Simulation summary

rhombohedral V2GeO (R3m, rhombohedral) by RPA@r2SCAN → E_form -0.98 eV atom⁻¹
MnFe2Ga3 (Cmmm) by LDA (remark: doubtful: it includes the strain energy of another functional's geometry) → E_form -0.09 eV atom⁻¹
LaZr3N4 (Pm-3m) by PBEsol → E_form -1.60 eV atom⁻¹
hexagonal CaPtGe (P6_3/mmc, hexagonal) by PBEsol → E_form -0.86 eV atom⁻¹
rhombohedral AlSc2Ga2N5 (R-3m, rhombohedral) by LDA (remark: doubtful: it includes the strain energy of another functional's geometry) → E_form -1.30 eV atom⁻¹
orthorhombic TiNbGe (Ima2, orthorhombic) by optB86b-vdW → E_form -0.50 eV atom⁻¹
AgN2Te (P-1) by rVV10 → E_form 0.07 eV atom⁻¹
orthorhombic KSc2F7 (Cmmm, orthorhombic) by MS-PBEl (remark: doubtful: it includes the strain energy of another functional's geometry) → E_form -3.69 eV atom⁻¹
PdPt3Ag2S6 (C2/m) by r2SCAN → E_form -0.42 eV atom⁻¹
tetragonal Ta3Be2 (P4/mbm, tetragonal) by PBEsol → E_form -0.16 eV atom⁻¹
trigonal ordered ReS0.5Te1.5 (P-3m1, trigonal) by r2SCAN (remark: doubtful: it includes the strain energy of another functional's geometry) → E_form 0.10 eV atom⁻¹
tetragonal RbCsMgCl4 (I4mm, tetragonal) by HSE06 (remark: doubtful: it includes the strain energy of another functional's geometry) → E_form -2.09 eV atom⁻¹